Within HSE06 with spin-orbit coupling where it matters, averaged at 300 K, Sn₂KBr₅ (I4/mcm) (carriers: holes) is found to have a mean hole mass in HSE06 of 1.72 mₑ. scandium sesquisulfide (P6₃/m) (temperature: 300) was studied in r2SCAN, where its share of the heat-carrying phonons' scattering that is by four-phonon collisions at 300 K by the Boltzmann equation in r2SCAN equals 4.5 % and its free path beyond which half of the heat is carried at 300 K by the Boltzmann equation in r2SCAN equals 18.3 nm. Within r2SCAN, Co₂ScB₂ (I4/mmm) is found to have a calculated band gap of 0.00 eV. Within r2SCAN, YAgCu4O8 (I-4) is found to have a bulk modulus of 147 GPa. Within Boltzmann equation in r2SCAN, Na₂LaAgB₂O₆ (P2₁/c) is found to have a mean width of the phonons, as a share of their frequency, in r2SCAN at 300 K of 12.5 %. Pd₃BH (R3c) was studied in r2SCAN, where its calculated band gap equals 0.00 eV. AgTeO₃ (P2₁/m) was studied in DD-r2SCANH with spin-orbit coupling, where its excess of the least direct gap over the band gap by DD-r2SCANH equals 0.19 eV. The (011̄2) surface plane of Al₂Co₄O₉ (P3̄c1) (nonmagnetic calculation) was studied in r2SCAN, where its surface energy equals 1.90 J/m². WMg₃Ca₂C₄ (P3̄m1) was studied in r2SCANh, where its volume equals 14.8 Å³ per atom. Within r2SCAN+rVV10, the (101) surface plane of chalcopyrite GaInP₂ is found to have a surface energy of 1.16 J/m². TbBiO3 (R-3) (carriers: electrons) was studied in a thermal average over PBEsol's bands (fitted to HSE06's), where its electrons' conductivity mass on HSE06's bands equals 0.679 mₑ. Within r2SCAN+rVV10, InGeSiP (Pmn2₁) is found to have a formation energy of -0.16 eV per atom. Within r2SCAN+rVV10, In₇YN₈ (P3m1) is found to have a density of 6.61 g/cm³, an energy above competing phases of 43 meV/atom and a cohesive energy of 4.17 eV/atom. Ge₂SeS (Pmc2₁) was studied in r2SCAN, where its shear modulus equals 17 GPa and its Young's modulus equals 42 GPa. Within HSE06, wurtzite zinc(II) sulfide (P6₃mc) is found to have a calculated least direct gap of 3.44 eV. When it is measured, the band gap is 3.91 eV (2H, 2 K, gap at Gamma). CeBaAs₂ (R3̄m) was studied in r2SCAN+rVV10, where its formation energy equals -1.49 eV per atom.